We ran N12 on stannite CZTSe and found that its calculated HOMO-LUMO gap is 0.000 eV.
When a Vac$_{\mathrm{Cr}}$[0] center in CrTe$_2$I (C2/m) (24-atom cell) is calculated with HSE06+D3(BJ) (remark: doubtful), the calculated HOMO-LUMO gap is 0.105 eV, the net magnetic moment of the simulation cell (spin only) is 12 μB and the max. atomic spin moment m$_s$ is 3.382 μB.
When KFeFCl2 (P4/mmm) is calculated with HSE06, the calculated HOMO-LUMO gap is 4.125 eV and the max. atomic spin moment m$_s$ is 3.506 μB.
We ran r²SCAN on a W$_{\mathrm{Cu}}$ center in chalcopyrite copper indium diselenide (10% W) and found that its calculated HOMO-LUMO gap is 0.000 eV.
When a vanadium substitutional on Ta in TaTlF$_6$ (Fm$\bar{3}$m) (1 in 4) is calculated with DSH, the calculated HOMO-LUMO gap is 5.855 eV.
When CuYO$_3$ (Pnma) is calculated with SOGGA, the calculated HOMO-LUMO gap is 0.178 eV.
When SnAl$_2$CdO$_6$ (P$\bar{3}$m1) is calculated with HSE03, the calculated HOMO-LUMO gap is 0.081 eV.
When a neutral Sr vacancy in SrZnSbF (P4/nmm) (32-atom cell) is calculated with GGA-PBEsol, the calculated HOMO-LUMO gap is 0.000 eV.